Computed values

We ran HSE06 hybrid DFT on ordered ZnGa1.5Al1.5 (Immm) (remark: doubtful) and found that its density of states within about 0.2 eV of the Fermi level is 0.287 states/eV per atom. We ran HSE06 hybrid DFT on the (100) surface of MoSn5 (I4/mcm) (7.1 Å film) and found that its calculated band gap is 0.00 eV.